HSE06 predicts that In6PAs5 [R3, rhombohedral] has an energy of formation of -0.36 eV/atom.